Calculated properties

Q: What does PET-MAD, on structures that it relaxed and DFT didn't give for the Li2IrO3 (001) surface [P21/m, monoclinic] (remark: on (001), with the saddle 0.76 eV below the gas)?
A: The dissociative adsorption barrier of gas-phase H2O (MLIP, on MLIP-relaxed structures) is 0.00 eV.

Task: estimate the DFT (PBEsol) result for CeZr5C4N2 [P21/m, monoclinic].
Answer: formation energy from the elements -1.2 eV/atom

Q: What does r2SCAN meta-GGA give for the Mn4Fe3Ga2 (001) surface [P-1, triclinic]?
A: The electron work function is 4.2 eV.

Q: What does r2SCAN meta-GGA give for La2IrCl2 [P-3m1, trigonal]?
A: The crystallographic density D_x is 6.06 g cm⁻³, the formation energy ΔE_cp relative to the most competing phases is 82 meV/atom, the cohesive energy is 5.33 eV/atom and the Fermi-level density of states is 0.64 per eV per atom.

Task: estimate the r2SCAN meta-GGA result for AlRhF6 [Fm-3m, cubic].
Answer: magnetic moment 0.0 μB/atom

Q: What does HSE06 hybrid DFT give for Gd3Si2O8Br [Ima2, orthorhombic]?
A: The computed minimum vertical gap between the valence and conduction bands is 5.66 eV.

Q: What does r2SCAN+rVV10 give for ordered Cd0.25Zn0.75GaSbTe [Cm, monoclinic]?
A: The hydrogenic donor ionization energy E_D is 5.3 meV, the donor Bohr radius is 102.8 Å and the ε_static (point-charge screening) is 13.1.

Task: estimate the r2SCAN meta-GGA result for a neutral O vacancy in Nd7ThRu8O24 [Pmm2] (remark: 4f moments left out).
Answer: net moment change per monovacancy (ΔM_vac) -0.04 μB

Task: estimate the HSE06 hybrid DFT result for BeCrV5B7As2O32 [P2, monoclinic].
Answer: computed band gap with SOC 3.44 eV

Task: estimate the r2SCAN meta-GGA result for Co5Ge [C2/m].
Answer: K_0 197 GPa

Task: estimate the r2SCAN meta-GGA result for LiAlC [Fddd, orthorhombic].
Answer: formation energy from the elements -0.2 eV/atom

Task: estimate the r2SCAN meta-GGA result for UAl3 [I4/mmm, tetragonal].
Answer: formation energy from the elements -0.1 eV/atom
Experimentally, UAl3 (cubic, Pm-3m) has a formation enthalpy of -114.2 kJ/mol (298 K).